Computed values

gallium zinc oxide (amorphous, 5 Ga per 1 Zn), Ga atom (bonded to 5 O; to 4 O without the defect; 2.39 Å from the defect) at interstitial H (charge +1; as a hydroxyl; nearest metals Ga at 2.4 Å, Ga at 2.4 Å, Ga at 2.8 Å, Zn at 2.9 Å and Ga at 3.0 Å) by LAK on r2SCAN geometries (remark: such values missed their lab check; a learned potential made the glass; the sign means little, as η is near 1) → quadrupole coupling C_Q of ⁷¹Ga -10.9 MHz
indium gallium oxide (amorphous, 1 In per 5 Ga), Ga atom (bonded to 4 O; to 5 O without the defect; 3.80 Å from the defect) at an O vacancy holding one H (charge +1; as H on metal; the missing O was bonded to 1 In and 2 Ga; nearest metals Ga at 1.8 Å, In at 2.3 Å, Ga at 3.0 Å, Ga at 3.6 Å and Ga at 3.7 Å) by r2SCAN (remark: such values missed their lab check; a learned potential made the glass; includes a lasting rearrangement of the glass) → quadrupole coupling C_Q of ⁷¹Ga -15.1 MHz, field-gradient asymmetry η 0.62